Pd$_{2}$In (001) surface (Pnma), thickness t = 4.1 Å by DFT-HSE06 => calculated band-gap energy 0.00 eV
YPt4Ge, (001) film, about 14 Å thick (on the ordered crystal's own axes), with La for the outermost Y by HISS => calculated band-gap energy 0.00 eV
V$_{3}$CrAl$_{2}$C$_{2}$ (P3m1) by DFT-HSE06 => calculated band-gap energy 0.00 eV
V$_{5}$Pd (010) surface (C2/m), thickness t = 9.1 Å by HISS => calculated band-gap energy 0.00 eV
HfZr$_{2}$NbN$_{4}$ (P4/mmm) by DFT-HSE06 => calculated band-gap energy 0.00 eV
Ta$_{2}$MoGe$_{2}$Si$_{4}$ (001) surface (C2), thickness t = 19.8 Å by DFT-HSE06 => calculated band-gap energy 0.00 eV
Sc$_{3}$S$_{2}$ (11$\bar{2}$0) surface (R$\bar{3}$m), thickness t = 3.6 Å by HISS => calculated band-gap energy 0.00 eV
In$_{4}$P$_{2}$AsSb (11$\bar{2}$0) surface (P3m1), thickness t = 10.7 Å by DFT-HSE06 => calculated band-gap energy 1.34 eV
SrSn$_{2}$Te$_{3}$ (010) surface (C2/m), thickness t = 13.7 Å by DFT-HSE06 => calculated band-gap energy 0.48 eV
La$_{2}$LuScO$_{6}$ (11$\bar{2}$0) surface (P3m1), thickness t = 3.7 Å by sX-LDA => calculated band-gap energy 3.78 eV
BaFeSi$_{3}$ (100) surface (I4mm), thickness t = 10.6 Å by PBEsol+DMFT => calculated band-gap energy 0.00 eV
Sr$_{2}$AuIn$_{3}$ (Cm) by HSE12 => calculated band-gap energy 0.00 eV
HfWO$_{4}$ (100) surface (I4$_{1}$md), thickness t = 10.2 Å by DFT-r2SCAN => calculated band-gap energy 0.00 eV
LaRu$_{2}$SiAs (100) surface (I4mm), thickness t = 10.5 Å by r²SCAN+SOC => calculated band-gap energy 0.00 eV
HfPd$_{3}$Al$_{2}$ (10$\bar{1}$0) surface (P$\bar{3}$m1), thickness t = 11.5 Å by DFT-PBEsol => calculated band-gap energy 0.00 eV
Heusler ErPd2In by DFT-HSE06 => calculated band-gap energy 0.00 eV